| Compound | Space group | Method | Remark | Top optical phonon [cm-1] |
|---|---|---|---|---|
| CsKCa2Bi2 intermetallic | P4mm, tetragonal | PET-OMat-S (machine-learned potential) | without LO-TO splitting | 173 |
| Ni3AgPb2Bi | Cm | MACE-MPA-0 (machine-learned potential) | without LO-TO splitting | 165 |